Simulation summary

According to rev-vdW-DF2, AuGaSn (F-43m) has a density of states within about 0.2 eV of the Fermi level of 0.364 states/eV per atom and a mean Fermi velocity of 10.44 10⁵ m/s.
At the WC level, Ge₂NiSr (R-3m) shows a density of states within about 0.2 eV of the Fermi level of 0.336 states/eV per atom and a mean Fermi velocity of 6.570 10⁵ m/s.
At the rMS-RPBEl level, Ga₄SrZn (P6/mmm) shows a density of states within about 0.2 eV of the Fermi level of 0.394 states/eV per atom.
According to mBEEF, HfMoRhZr (P4mm) has a density of states within about 0.2 eV of the Fermi level of 0.812 states/eV per atom and a mean Fermi velocity of 3.389 10⁵ m/s.
At the SCAN level, La2Cu2I (P-6m2) (on the lattice of La2Ni2I) shows a density of states within about 0.2 eV of the Fermi level of 0.577 states/eV per atom.
At the mBEEF level, ZnTi (P4/nmm) shows a density of states within about 0.2 eV of the Fermi level of 0.832 states/eV per atom and a mean Fermi velocity of 2.732 10⁵ m/s.
At the WC level, AlCu₂La (P6₃/mmc) shows a density of states within about 0.2 eV of the Fermi level of 0.858 states/eV per atom.
According to revTPSS, ordered SnS₁.₅Te₀.₅ (P3m1) has a density of states within about 0.2 eV of the Fermi level of 0.233 states/eV per atom.